Computed values

DFT-HSE06 predicts that F on O's site next to Si on Y's site in cubic Y2O3 (space group Ia-3) (in its lowest form at each charge) (remark: its two charges lie on unlike sites or axes; not checked against measurements) has an ε(+2/0) − E_VBM at ΔV/V = -1.5% (hydrostatic) of 4.377 eV, an ε(+2/0) − E_VBM at ΔV/V = +1.5% (hydrostatic) of 4.257 eV, a charge transition level ε(+2/0) relative to the VBM at -2% biaxial strain in the (001) plane, most favorable defect orientation of 4.372 eV, a charge transition level ε(+2/0) relative to the VBM at +2% biaxial strain in the (001) plane, most favorable defect orientation of 4.203 eV, an ε(+2/0) − E_VBM for the lowest-energy orientation under [110] uniaxial stress at -1% strain of 4.293 eV and an ε(+2/0) − E_VBM for the lowest-energy orientation under [110] uniaxial stress at +1% strain of 4.266 eV.
DFT-HSE06 gives Hf on Al's site next to a vacancy of N in wurtzite AlN (space group P63mc) (in its lowest form at each charge) (remark: not checked against measurements) an ε(0/-1) − E_VBM at ΔV/V = -1.5% (hydrostatic) of 4.300 eV, an ε(0/-1) − E_VBM at ΔV/V = +1.5% (hydrostatic) of 4.251 eV, a thermodynamic transition level ε(0/-1) relative to the valence band maximum under -2% biaxial strain in the (001) plane of 4.407 eV, a thermodynamic transition level ε(0/-1) relative to the valence band maximum under +2% biaxial strain in the (001) plane of 4.056 eV, an ε(0/-1) − E_VBM for the lowest-energy orientation under [100] uniaxial stress at -1% strain of 4.308 eV and an ε(0/-1) − E_VBM for the lowest-energy orientation under [100] uniaxial stress at +1% strain of 4.240 eV.
DFT-HSE06 gives an Al_Si-O_i pair in 4H-silicon carbide (ground-state configuration in each charge state) (remark: not checked against measurements) an ε(+1/0) − E_VBM at ΔV/V = -1.5% (hydrostatic) of 0.278 eV, an ε(+1/0) − E_VBM at ΔV/V = +1.5% (hydrostatic) of 0.261 eV, a thermodynamic transition level ε(+1/0) relative to the valence band maximum under -2% biaxial strain in the (001) plane of 0.172 eV, a thermodynamic transition level ε(+1/0) relative to the valence band maximum under +2% biaxial strain in the (001) plane of 0.150 eV, an ε(+1/0) − E_VBM for the lowest-energy orientation under [100] uniaxial stress at -1% strain of 0.189 eV and an ε(+1/0) − E_VBM for the lowest-energy orientation under [100] uniaxial stress at +1% strain of 0.225 eV.
DFT-HSE06 gives a Mg_C-C_i pair in diamond (carbon) (ground-state configuration in each charge state) an ε(-1/-2) − E_VBM at ΔV/V = -1.5% (hydrostatic) of 4.461 eV, an ε(-1/-2) − E_VBM at ΔV/V = +1.5% (hydrostatic) of 4.432 eV, a charge transition level ε(-1/-2) relative to the VBM at -2% biaxial strain in the (001) plane, most favorable defect orientation of 4.201 eV, a charge transition level ε(-1/-2) relative to the VBM at +2% biaxial strain in the (001) plane, most favorable defect orientation of 4.092 eV, an ε(-1/-2) − E_VBM for the lowest-energy orientation under [110] uniaxial stress at -1% strain of 4.377 eV and an ε(-1/-2) − E_VBM for the lowest-energy orientation under [110] uniaxial stress at +1% strain of 4.360 eV.
DFT-HSE06 predicts that an Al_Si-Vac_Si pair in Si (silicon) (ground-state configuration in each charge state) (remark: the spin is unsure; it may have changed its form) has an ε(0/-1) − E_VBM at ΔV/V = -1.5% (hydrostatic) of 0.387 eV, an ε(0/-1) − E_VBM at ΔV/V = +1.5% (hydrostatic) of 0.455 eV, a charge transition level ε(0/-1) relative to the VBM at +2% biaxial strain in the (001) plane, most favorable defect orientation of 0.375 eV and an ε(0/-1) − E_VBM for the lowest-energy orientation under [110] uniaxial stress at -1% strain of 0.315 eV.
DFT-HSE06 predicts that N on O's site next to Sc on Hf's site in HfO2 (space group Pca21) (in its lowest form at each charge) (remark: the supercell may bias an open shell's anisotropy; its two charges lie on unlike sites or axes; not checked against measurements) has an ε(+2/+1) − E_VBM at ΔV/V = -1.5% (hydrostatic) of 1.971 eV, an ε(+2/+1) − E_VBM at ΔV/V = +1.5% (hydrostatic) of 1.942 eV, a thermodynamic transition level ε(+2/+1) relative to the valence band maximum under -2% biaxial strain in the (001) plane of 1.846 eV, a thermodynamic transition level ε(+2/+1) relative to the valence band maximum under +2% biaxial strain in the (001) plane of 2.074 eV, a thermodynamic transition level ε(+2/+1) relative to the valence band maximum, uniaxial stress along [100] giving -1% strain of 1.924 eV and a thermodynamic transition level ε(+2/+1) relative to the valence band maximum, uniaxial stress along [100] giving +1% strain of 1.983 eV.
DFT-HSE06 predicts that a Be_Ga-F_i pair in GaN (gallium(III) nitride) (ground-state configuration in each charge state) (remark: not checked against measurements) has an ε(0/-1) − E_VBM at ΔV/V = -1.5% (hydrostatic) of 1.694 eV, an ε(0/-1) − E_VBM at ΔV/V = +1.5% (hydrostatic) of 1.642 eV, a thermodynamic transition level ε(0/-1) relative to the valence band maximum under -2% biaxial strain in the (001) plane of 1.139 eV, an ε(0/-1) − E_VBM for the lowest-energy orientation under [100] uniaxial stress at -1% strain of 1.626 eV and an ε(0/-1) − E_VBM for the lowest-energy orientation under [100] uniaxial stress at +1% strain of 1.746 eV.